Formula	Symmetry	Functional	Remark	Result	measured
tetragonal strontium yttrium arsenide Sr$_2$Y$_5$As$_5$	I4/mmm, no. 139	r²SCAN	-	net magnetic moment μ 0.05 μB per atom	-
rhombohedral B1 Br1 Se3 Tl4	R3m, no. 160	QSGW with the vertex	-	E$_g$ (QSGW with vertex corrections) 2.43 eV; minimum direct band gap from QSGW with vertex corrections 2.81 eV	-
ScSbO3	R3m	HSE	-	computed band gap 4.68 eV	-
rhombohedral lithium zinc beryllium nitride Li$_7$Zn$_6$BeN$_7$	R3, no. 146	HSE	-	computed band gap 2.36 eV	-
orthorhombic Br4 Gd2 O2 Sn1	Imm2, no. 44	r2SCAN+rVV10	-	ΔH$_f$ -2.38 eV/atom	-
orthorhombic Br1 Ca1 I2 K1	Cmcm, no. 63	r2SCAN+rVV10	-	V/N 36.6 Å³/atom	-
cubic calcium ytterbium rhodium hydride CaYbRhH$_6$	F$\bar{4}$3m, no. 216	GGA-PBEsol	-	net magnetic moment μ 0.00 μB per atom	-
tetragonal calcium rhodium hydride Ca$_2$RhH$_6$	P4/mmm, no. 123	r²SCAN	-	ΔH$_f$ -0.64 eV/atom	-
PbLu2S4	Pnma	r²SCAN	-	volumetric mass density 6.91 g/cc; energy relative to the most stable decomposition products -10 meV per atom; cohesive energy (E$_{coh}$) 5.19 eV/atom	PbLu2S4 (phase not stated): density = 6.964 g/cm³ (orthorhombic, X-ray density)
Tl2ZnSe2	P-4m2	r2SCAN+rVV10	-	avg. intralayer hole eff. mass 0.32 m0	-
monoclinic Cl4 In4 Se1 Te3	Pm, no. 6	r2SCAN+rVV10	-	V/N 31.6 Å³/atom	-
tetragonal thallium copper telluride TlCu$_2$Te$_2$	I4/mmm, no. 139	r²SCAN	-	ratio of the second-largest to the largest principal plasma energy 1	-
triclinic F3 Li1 N1 Ta1	P1, no. 1	r2SCAN+D4	-	volumetric mass density 5.55 g/cc; energy relative to the most stable decomposition products 190 meV per atom	-
monoclinic potassium metaphosphate	P2$_1$/c, no. 14	DD-r2SCANH	-	computed band gap 10.16 eV	-
tetragonal samarium orthovanadate	I4$_1$/amd, no. 141	HSE	4f levels left out	computed band gap 4.51 eV	-
hexagonal potassium rhenium phosphide KReP$_2$	P6$_3$/mmc, no. 194	HSE	-	computed band gap 1.24 eV	-